{"formula": "Al-decorated O vacancy (2 adjacent Hf replaced with 2 Al) in the vicinity of the a-HfO2-on-a-In2O3 interface", "case": "0.0 angstroms inside the HfO2 (amorphous) from interface 1", "xc": "r2SCAN", "remark": "one site in one model; the defect moves or rebonds away from this site; a nearby site is lower; a lower state of another sort isn't counted; the same calculation in HSE06 missed its lab check", "defect level (+2/0) above E_V of a-In2O3 [eV]": 0.83}